Calculated properties

1. rock-salt GaN, +1.6% strain along [111], no Poisson relaxation: GGA-PBE (remark: doubtful: the gap is so narrow that the bands may be inverted) direction-averaged hole mass mh (harmonic mean) 0.650 m0 [experiment: unstrained GaN (wurtzite, P63mc): hole mass = 0.8 m_e (approximate)]
2. ferroelectric orthorhombic HfO2, ε_[010] = -0.8%, uniaxial: rev-vdW-DF2 direction-averaged hole mass mh (harmonic mean) 1.841 m0, strain energy 0.827 meV per atom, longitudinal stress in uniaxial tension (+) or compression (−) -2.542 GPa
3. TaNbSb2O10 in Pm, (100) plane strained biaxially by +1.5%: GGA-PBEsol direction-averaged hole mass mh (harmonic mean) 2.085 m0, avg. in-plane stress (+ = tension) 6.058 GPa
4. Sc3C2Br in P-3m1: r²SCAN (remark: doubtful) direction-averaged hole mass mh (harmonic mean) 0.721 m0
5. ScGa3O6 in R3: LDA direction-averaged hole mass mh (harmonic mean) 1.820 m0
6. Cd6HgTe7 in R3m: r2SCAN+D3(BJ) direction-averaged hole mass mh (harmonic mean) 0.177 m0
7. Ga5AlP6 in P3m1, ε_[1-100] = -0.5%, uniaxial: GGA-PBE direction-averaged hole mass mh (harmonic mean) 0.268 m0, strain energy 0.237 meV per atom, longitudinal stress in uniaxial tension (+) or compression (−) -0.645 GPa
8. LiCoOSe in R3m, at 4.5 GPa: PBE+U (remark: doubtful) direction-averaged hole mass mh (harmonic mean) 3.098 m0
9. Cs2PtC2 in P-3m1: GLLB-SC (remark: doubtful) direction-averaged hole mass mh (harmonic mean) 0.529 m0
10. Tl3BiF6 in Fm-3m: GGA-PBE direction-averaged hole mass mh (harmonic mean) 0.402 m0
11. AlIn3P4 in P-43m, +2% strain along [110], no Poisson relaxation: optB88-vdW direction-averaged hole mass mh (harmonic mean) 0.239 m0
12. LaScBr4Cl2 in Pm, +1.5% strain along [001], no Poisson relaxation: LDA (remark: doubtful) direction-averaged hole mass mh (harmonic mean) 3.552 m0
13. SnO in Cmc21: LDA direction-averaged hole mass mh (harmonic mean) 0.761 m0
14. RbGaH4 in I-4m2, +1.5% shear deformation between [001] and [110]: GGA-PBEsol direction-averaged hole mass mh (harmonic mean) 0.934 m0, strain energy 0.011 meV per atom, τ 0.028 GPa
15. K4NaCl5 in C2/m, (001) plane strained biaxially by +2%: vdW-DF-cx direction-averaged hole mass mh (harmonic mean) 1.868 m0
16. ScTlS2 in P63/mmc, +1.8% shear deformation between [0001] and [1-100]: GGA-PBEsol direction-averaged hole mass mh (harmonic mean) 0.304 m0, strain energy 0.681 meV per atom, τ 0.545 GPa